Task: estimate the r2SCAN+rVV10 result for amorphous Si60Ba40 oxynitride with 20% N (remark: a learned potential made the glass).
Answer: density 4.042 g/cm³, Young's modulus 63.594 GPa, mean coordination of the cations 5.409, mean bond length 2.304 Å and formation energy -2.740 eV/atom

Task: estimate the r2SCAN+rVV10 result for amorphous Si0.45Al0.41Zr0.14O1.795 (remark: a learned potential made the glass).
Answer: density 3.03 g/cm³

Task: estimate the r2SCAN+rVV10 result for amorphous SiAlOxNy (Si:Al = 53:47, O:N = 76:24) (remark: a learned potential made the glass).
Answer: density 2.828 g/cm³, Young's modulus 130.322 GPa, mean coordination of the cations 4.169, mean bond length 1.742 Å and formation energy -2.541 eV/atom

Q: What does r2SCAN+rVV10 give for amorphous Ge0.27Sb0.37Te0.36 (remark: a learned potential made the glass)?
A: The density is 5.800 g/cm³, the Young's modulus is 29.639 GPa, the mean coordination is 3.030, the mean bond length is 2.765 Å and the formation energy is 0.077 eV/atom.

Task: estimate the r2SCAN+rVV10 result for amorphous In59Sn24Ge17 oxide (remark: a learned potential made the glass).
Answer: density 6.457 g/cm³, Young's modulus 112.270 GPa, mean coordination of the cations 5.594, mean bond length 2.090 Å and formation energy -1.775 eV/atom

Task: estimate the r2SCAN+rVV10 result for amorphous Ta0.2Te0.8O2.1 (remark: a learned potential made the glass).
Answer: density 5.96 g/cm³

Q: What does r2SCAN+rVV10 give for amorphous Zr0.67Y0.33O1.835 (remark: a learned potential made the glass)?
A: The density is 5.408 g/cm³, the Young's modulus is 133.503 GPa, the mean coordination of the cations is 6.491, the mean bond length is 2.192 Å and the formation energy is -3.740 eV/atom.

Q: What does r2SCAN+rVV10 give for amorphous Si30Zr27Hf24Al19 oxynitride with 31% N (remark: a learned potential made the glass)?
A: The density is 5.482 g/cm³, the Young's modulus is 140.474 GPa, the mean coordination of the cations is 5.179, the mean bond length is 1.990 Å and the formation energy is -2.725 eV/atom.

Task: estimate the r2SCAN+rVV10 result for amorphous Sb23As7Ge7Te63 (remark: a learned potential made the glass).
Answer: density 5.75 g/cm³

Task: estimate the r2SCAN+rVV10 result for amorphous As46Si21Se33 (remark: a learned potential made the glass).
Answer: density 3.94 g/cm³

Q: What does r2SCAN+rVV10 give for amorphous Hf0.28Al0.21Zr0.21Te0.3O1.895 (remark: a learned potential made the glass)?
A: The density is 6.158 g/cm³, the Young's modulus is 99.728 GPa, the mean coordination of the cations is 5.271, the mean bond length is 2.022 Å and the formation energy is -2.789 eV/atom.

Task: estimate the r2SCAN+rVV10 result for amorphous Ta0.5Bi0.34Ti0.16O2.08 (remark: a learned potential made the glass).
Answer: density 7.75 g/cm³

Task: estimate the r2SCAN+rVV10 result for amorphous Sn0.63In0.19Al0.18O1.815 (remark: a learned potential made the glass).
Answer: density 6.190 g/cm³, Young's modulus 127.508 GPa, mean coordination of the cations 5.651, mean bond length 2.049 Å and formation energy -1.979 eV/atom

Task: estimate the r2SCAN+rVV10 result for amorphous Y41Zr38Hf21 oxide (remark: a learned potential made the glass).
Answer: density 6.18 g/cm³

Q: What does r2SCAN+rVV10 give for amorphous Ge0.15Sb0.18Se0.67 (remark: a learned potential made the glass)?
A: The density is 4.63 g/cm³.

Task: estimate the r2SCAN+rVV10 result for amorphous As17Se55Te28 (remark: a learned potential made the glass).
Answer: density 4.844 g/cm³, Young's modulus 15.360 GPa, mean coordination 2.243, mean bond length 2.525 Å and formation energy 0.048 eV/atom

Q: What does a learned potential give for amorphous Si75Ta16Ti9 oxynitride with 39% N?
A: The density is 3.653 g/cm³, the number density is 74.644 atoms/nm³ and the mean coordination of the cations is 4.233.

Task: estimate the r2SCAN+rVV10 result for amorphous Zr0.52Ta0.38Al0.1O2.14 (remark: a learned potential made the glass).
Answer: density 6.334 g/cm³, Young's modulus 116.481 GPa, mean coordination of the cations 6.000, mean bond length 2.050 Å and formation energy -3.356 eV/atom

Q: What does DFT (r2SCAN) give for amorphous Fe0.81B0.1P0.09 (remark: a learned potential made the glass)?
A: The density is 7.24 g/cm³.

Q: What does r2SCAN+rVV10 give for amorphous Ta0.8Al0.12Nb0.08O2.38 (remark: a learned potential made the glass)?
A: The density is 6.87 g/cm³.

Q: What does DFT (r2SCAN) give for amorphous Co–Hf (80 at.% Co and 20 at.% Hf) (remark: a learned potential made the glass)?
A: The density is 10.7 g/cm³.

Task: estimate the r2SCAN+rVV10 result for amorphous Nb0.5La0.35Hf0.15O2.075 (remark: a learned potential made the glass).
Answer: density 5.93 g/cm³

Task: estimate the r2SCAN+rVV10 result for amorphous Si75Zr25 oxynitride with 14% N (remark: a learned potential made the glass).
Answer: density 3.13 g/cm³

Q: What does r2SCAN+rVV10 give for amorphous La0.83Zr0.17O1.585 (remark: a learned potential made the glass)?
A: The density is 6.201 g/cm³, the Young's modulus is 89.735 GPa, the mean coordination of the cations is 6.597, the mean bond length is 2.418 Å and the formation energy is -3.686 eV/atom.

Task: estimate the r2SCAN+rVV10 result for amorphous Hf0.54Si0.27Zr0.19O2 (remark: a learned potential made the glass).
Answer: density 6.59 g/cm³

Task: estimate the r2SCAN+rVV10 result for amorphous Ti61Hf32Al7 oxide (remark: a learned potential made the glass).
Answer: density 5.861 g/cm³, Young's modulus 131.939 GPa, mean coordination of the cations 5.882, mean bond length 1.996 Å and formation energy -3.431 eV/atom

Task: estimate the DFT (r2SCAN) result for amorphous Fe0.55Ta0.1B0.35 (remark: a learned potential made the glass).
Answer: density 8.63 g/cm³

Q: What does r2SCAN+rVV10 give for amorphous Ge0.16As0.19Se0.65 (remark: a learned potential made the glass)?
A: The density is 4.223 g/cm³, the Young's modulus is 14.279 GPa, the mean coordination is 2.513, the mean bond length is 2.400 Å and the formation energy is -0.123 eV/atom.

Task: estimate the r2SCAN+rVV10 result for amorphous Y0.36Zr0.35La0.29O1.675 (remark: a learned potential made the glass).
Answer: density 5.61 g/cm³

Q: What does r2SCAN+rVV10 give for amorphous Zn0.55Sn0.3In0.15O1.38 (remark: a learned potential made the glass)?
A: The density is 6.14 g/cm³.

Task: estimate the a learned potential result for amorphous Ge20Si19S40.9Te20.1.
Answer: density 3.082 g/cm³, number density 31.649 atoms/nm³ and mean coordination 2.814

Q: What does r2SCAN+rVV10 give for amorphous Ge0.15As0.18Se0.67 (remark: a learned potential made the glass)?
A: The density is 4.287 g/cm³, the Young's modulus is 14.224 GPa, the mean coordination is 2.487, the mean bond length is 2.398 Å and the formation energy is -0.112 eV/atom.